formula & symmetry & system & theory & result & lab value \\
\hline
chromium(II) hydride & No. 139 & - & r²SCAN & density 4.45 g/cm3; E$_{coh}$ 2.72 eV per atom; total DOS at the Fermi energy 0.18 per eV per atom & - \\
Zr3Se2Br6 & P-3m1 & no spin & r2SCAN+rVV10 & density 4.95 g/cm3; E$_{coh}$ 4.50 eV per atom; total DOS at the Fermi energy 0.489 per eV per atom & - \\
CaPb2TeO6 & C2/c & - & r²SCAN & density 7.82 g/cm3; ΔE vs. competing phases 10 meV atom⁻¹; E$_{coh}$ 4.42 eV per atom & CaPb2TeO6 (monoclinic): density 7.888 g/cm³ (X-ray density) \\
Ba$_{2}$BiLuO$_{6}$ & No. 87 & - & GGA-PBE & density 7.87 g/cm3; ΔE vs. competing phases -79 meV atom⁻¹; E$_{coh}$ 5.33 eV per atom & - \\
ThCo2Ni3 & P6/mmm & - & r²SCAN & density 10.59 g/cm3; ΔE vs. competing phases 83 meV atom⁻¹; E$_{coh}$ 5.06 eV per atom; total DOS at the Fermi energy 0.78 per eV per atom & - \\
BrLuS & No. 59 & - & rev-vdW-DF2 & density 5.72 g/cm3; ΔE vs. competing phases -14 meV atom⁻¹ & density 5.67 g/cm³ (FeOCl type, X-ray density) \\
SeO2 & Ama2 & - & r2SCAN+rVV10 & density 4.41 g/cm3; E$_{coh}$ 3.55 eV per atom & SeO2 (selenolite, P42/mbc): density 4.16 g/cm³ (calculated from X-ray cell) \\
MgMoO$_{6}$Se & No. 18 & - & r2SCAN+U & density 4.30 g/cm3; ΔE vs. competing phases 53 meV atom⁻¹ & - \\
FeZn$_{2}$Zr$_{6}$ & No. 189 & - & GGA-PBE & density 6.85 g/cm3; ΔE vs. competing phases 0 meV atom⁻¹; E$_{coh}$ 5.11 eV per atom; total DOS at the Fermi energy 1.20 per eV per atom & - \\
elpasolite CrF$_{6}$NaRb$_{2}$ & - & - & GGA-PBE & density 3.80 g/cm3; ΔE vs. competing phases -37 meV atom⁻¹; E$_{coh}$ 4.20 eV per atom & - \\
As$_{2}$Ba$_{2}$Ca & No. 156 & - & r2SCAN+rVV10 & density 4.30 g/cm3; E$_{coh}$ 3.86 eV per atom & - \\
SmBi2O4I & P4/mmm & - & GGA-PBE & density 8.11 g/cm3 & - \\
orthorhombic NdPdCd$_{2}$ & Cmcm & - & GGA-PBE & density 8.56 g/cm3; ΔE vs. competing phases -37 meV atom⁻¹; total DOS at the Fermi energy 0.47 per eV per atom & - \\
nickel ditelluride & No. 166 & - & r²SCAN & density 6.70 g/cm3; ΔE vs. competing phases 28 meV atom⁻¹; E$_{coh}$ 3.26 eV per atom; total DOS at the Fermi energy 0.60 per eV per atom & NiTe2 (melonite, P-3m1): density 7.73 g/cm³ (calculated from X-ray cell) \\
Cu$_{4}$Li$_{3}$ & No. 147 & no spin & r²SCAN & density 4.60 g/cm3; E$_{coh}$ 2.88 eV per atom; total DOS at the Fermi energy 0.422 per eV per atom & - \\
CuGa$_{2}$Li$_{3}$Sc$_{2}$ & No. 122 & - & r²SCAN & density 4.29 g/cm3; ΔE vs. competing phases 49 meV atom⁻¹; total DOS at the Fermi energy 0.20 per eV per atom & - \\
Sm2Ni3Zn & R-3m & - & GGA-PBE & density 8.86 g/cm3; ΔE vs. competing phases 70 meV atom⁻¹; total DOS at the Fermi energy 0.79 per eV per atom & - \\
F$_{6}$FeLiMn & No. 149 & - & r2SCAN+U & density 3.79 g/cm3 & - \\
Ag$_{2}$AuP$_{2}$Rb$_{3}$ & No. 12 & - & r²SCAN & density 5.27 g/cm3; E$_{coh}$ 2.74 eV per atom & - \\
AuHo$_{6}$Ir$_{2}$ & No. 174 & - & r²SCAN & density 11.98 g/cm3; ΔE vs. competing phases 55 meV atom⁻¹; total DOS at the Fermi energy 0.88 per eV per atom & - \\
Rb2NiI4 & P4/mmm & - & r2SCAN+rVV10 & density 4.03 g/cm3; ΔE vs. competing phases 135 meV atom⁻¹; E$_{coh}$ 2.76 eV per atom & - \\
Na$_{2}$O$_{4}$Os & No. 189 & - & r²SCAN & density 6.06 g/cm3; ΔE vs. competing phases 10 meV atom⁻¹; E$_{coh}$ 4.61 eV per atom & - \\
Cr$_{3}$Hf$_{2}$O$_{12}$Ta$_{2}$ & No. 12 & - & GGA-PBE & density 7.67 g/cm3; E$_{coh}$ 6.70 eV per atom & - \\
KS$_{8}$V$_{5}$ & No. 8 & - & r²SCAN & density 3.57 g/cm3; ΔE vs. competing phases -8 meV atom⁻¹; E$_{coh}$ 4.71 eV per atom & - \\
BeS$_{2}$Zn & No. 92 & - & GGA-PBE & density 3.21 g/cm3; ΔE vs. competing phases 62 meV atom⁻¹; E$_{coh}$ 3.62 eV per atom & - \\
CaFe$_{2}$O$_{4}$Sr & No. 123 & - & r2SCAN+U+rVV10 & density 4.86 g/cm3; ΔE vs. competing phases 42 meV atom⁻¹ & - \\
CuO$_{4}$Y$_{2}$ & No. 139 & - & r²SCAN & density 5.90 g/cm3; ΔE vs. competing phases 29 meV atom⁻¹; E$_{coh}$ 6.31 eV per atom & - \\
AuKSe$_{2}$ & No. 127 & - & r²SCAN & density 5.86 g/cm3; ΔE vs. competing phases -51 meV atom⁻¹; E$_{coh}$ 3.04 eV per atom & - \\
quaternary Heusler CoFeRuSi & - & - & r²SCAN & density 8.50 g/cm3; ΔE vs. competing phases 24 meV atom⁻¹; E$_{coh}$ 5.50 eV per atom; total DOS at the Fermi energy 0.22 per eV per atom & - \\
N$_{6}$Re$_{3}$Si$_{2}$W$_{3}$ & No. 156 & - & r²SCAN & density 13.06 g/cm3; ΔE vs. competing phases 36 meV atom⁻¹; E$_{coh}$ 6.66 eV per atom; total DOS at the Fermi energy 0.23 per eV per atom & - \\
InLuPt$_{2}$ & No. 12 & - & r²SCAN & density 15.19 g/cm3; ΔE vs. competing phases 43 meV atom⁻¹; E$_{coh}$ 5.54 eV per atom; total DOS at the Fermi energy 0.42 per eV per atom & - \\
Cs$_{2}$K$_{2}$O$_{4}$Rh & No. 12 & - & r²SCAN & density 4.37 g/cm3; ΔE vs. competing phases 5 meV atom⁻¹; E$_{coh}$ 3.51 eV per atom & - \\